1. SnVAsO6 in P312: hybrid DFT (HSE06) (remark: not the ground state; doubtful) calculated VBM–CBM gap 1.12 eV
2. Nb3WO8 in Pm-3m, [111] axis strained uniaxially by +0.8%: hybrid DFT (HSE06) calculated VBM–CBM gap 0.00 eV
3. Ti4Cr in I4/m: HSE12s calculated VBM–CBM gap 0.00 eV
4. BaFeAsO6 in P312, constrained to the BaRuAsO6 lattice: GW (G₀W₀@r²SCAN) calculated VBM–CBM gap 2.34 eV